Calculated properties

NaLiNb2O6 (R3, No. 146), F atom occupying an O lattice site (site 2 of 2), F doping level: 16.7% by PBEsol -> a-axis lattice constant 5.250 Å, length of lattice vector c 15.07 Å, average distance from the dopant site to its nearest neighbor 2.144 Å, volumetric strain based on volume per atom 1.643 %
ZrMoS4 (R3m), Hf substituting for Zr, 1 in 4 by PBE+D3(BJ) (remark: doubtful) -> density of states N(E) averaged over approximately EF ± 0.4 eV 0.194 states/eV per atom
ordered W0.75Mo0.25 (0 1 0) surface (Cmmm, No. 65), film thickness 4.5 Å by PBE -> electron work function 4.5 eV
ScVAs2Br2 (Pm, No. 6), two-dimensional crystal, 2-layer by rev-vdW-DF2 (remark: doubtful) -> valence band maximum below the vacuum level 5.7 eV
1T-niobium(IV) sulfide, with +1% equibiaxial strain applied parallel to (0001) by LDA (VWN) -> density of states N(E) averaged over approximately EF ± 0.4 eV 0.517 states/eV per atom
dicalcium lead tetraoxide (0 1 0) surface (Pbam, No. 55), film thickness 4.9 Å by HSE06@PBE -> EA 2.9 eV
Zn3STe2 (Cm), (010) surface, 6.3 Å film by PBEsol (remark: doubtful: it includes the strain energy of another functional's geometry) -> specific surface energy 0.4 J/m^2
EuAl2Si2 (P-3m1, No. 164) by PBE -> maximum local spin moment 6.498 μB
In2Ga4As3P3 (Cm, No. 8) by SevenNet-l3i5 (machine-learned potential) -> average volume per atom 24 Å3/atom
WMoN2 (P-3m1) by PBEsol -> softest optical mode frequency at q = 0 (negative if unstable) 141.5 cm-1
IrCoGeSi (1 0 0) surface (P2_1, No. 4), film thickness 13.8 Å by r2SCAN -> specific surface energy 1.6 J/m^2
B2 MgLi (Pm-3m), (110) surface, 19.4 Å film by PBE -> calculated E_gap 0.0 eV